Computed values

InNbF5 (space group Imma) | vdW-DF-cx (remark: doubtful: it includes the strain energy of another functional's geometry) | formation energy: -2.69 eV per atom
monoclinic CrPSe₄ (space group C2/m, #12) | r2SCAN+rVV10 | formation energy: -0.36 eV per atom
hexagonal Li₂O₄PbSn (space group P6̄m2, #187) | MACE-MPA-0 (machine-learned potential) | formation energy: -1.58 eV per atom
hexagonal AuBiInNi₃ (space group P6̄m2, #187) | PET-OMat-S (machine-learned potential) | formation energy: 0.26 eV per atom
hexagonal AlPt₂Y (space group P6₃/mmc, #194) | GGA-PBEsol | formation energy: -1.17 eV per atom
Sc4ZrAg5 (space group P4/mmm) | PET-OMAD-S (machine-learned potential) | formation energy: -0.24 eV per atom
monoclinic MgPb₂SSeTe (space group Cm, #8) | r²SCAN | formation energy: -0.81 eV per atom
rhombohedral AgScSeTe (space group R3m, #160) | DFT-LDA | formation energy: -0.80 eV per atom
orthorhombic Rh₂Ta (space group Pnma, #62) | GGA-PBEsol | formation energy: -0.57 eV per atom
hexagonal C₃In₃Lu (space group P6₃/mmc, #194) | r²SCAN | formation energy: 0.35 eV per atom
tetragonal AlBaFGe (space group P4/nmm, #129) | r²SCAN | formation energy: -1.91 eV per atom
tetragonal AuRh₈ (space group I4/mmm, #139) | WC (remark: doubtful: it includes the strain energy of another functional's geometry) | formation energy: 0.08 eV per atom